Calculated properties

Formula & Space group & Theory & Remark & Result \\
\hline
LuInSe2 & R-3m & r²SCAN+rVV10 & - & V/N 27 Å^3/atom \\
Ba$_{10}$Cu$_{2}$Nb$_{15}$O$_{50}$Rb$_{3}$ & P2/m & r²SCAN & - & ρ 5.46 g/cm^3; energy above the convex hull of competing phases 39 meV per atom; E$_{coh}$ 6.31 eV atom⁻¹ \\
CsNbS$_{4}$Sc$_{2}$ & P2/c & r²SCAN+rVV10 & - & enthalpy of formation -1.7 eV atom⁻¹ \\
PdTe$_{15}$Zn$_{15}$ & Pmm2 & r²SCAN & - & V/N 28 Å^3/atom \\
Ag$_{8}$AsN$_{16}$P$_{7}$ & P-4 & r²SCANh & - & enthalpy of formation -0.1 eV atom⁻¹ \\
Sr4Ta6O19 & I23 & r²SCAN & - & ρ 6.85 g/cm^3; E$_{coh}$ 6.98 eV atom⁻¹ \\
Bi$_{6}$Cu$_{5}$O$_{12}$ & P-1 & PBEsol & - & enthalpy of formation -0.9 eV atom⁻¹ \\
FePd$_{13}$(11-1) surface & C2/m & r²SCAN & - & surface formation energy 1.6 J m⁻² \\
Ga$_{2}$GeLi$_{2}$O$_{8}$Sn & R3 & a learned potential, on a structure that the potential relaxed and DFT didn't & - & V$_{MLIP}$ (MLIP-relaxed geometry, not DFT-relaxed) 12.88 Å^3/atom; MLIP formation energy (MLIP-relaxed structure, no DFT relaxation) -2.146 eV atom⁻¹; ML-potential decomposition energy (negative if stable, structure relaxed by the potential and not by DFT) 85 meV per atom \\
AlPt$_{7}$ & P4/mbm & r²SCAN & the magnetic order is undecided & max. atomic moment 0.20 μB; saturation magnetisation μ_0M_s 0.06 T; absolute spin polarisation at the Fermi level 13 %; FM stabilisation energy against the most favourable competing order -1 meV per magnetic atom \\
AlAsGe$_{2}$ & Pmm2 & r²SCAN+rVV10 & - & net magnetic moment μ 0.0 Bohr magnetons per atom \\
CuAl2Si4O12 & P-1 & r²SCAN+U+rVV10 & the magnetic order is undecided & max. atomic moment 0.69 μB; saturation magnetisation μ_0M_s 0.06 T; FM stabilisation energy against the most favourable competing order 0.0 meV per magnetic atom \\
AlReTi$_{2}$ & Fm-3m & PBEsol & - & V/N 15 Å^3/atom \\
KMg$_{4}$P$_{3}$ & R-3m & HSE06 & - & computed bandgap energy 1.9 eV \\
Pb2TaF9 & P213 & HSE06 & - & computed E$_{g}$ (direct) 5.28 eV \\
Mg5Zn3O8 & P4/mmm & r²SCAN & - & V/N 9 Å^3/atom \\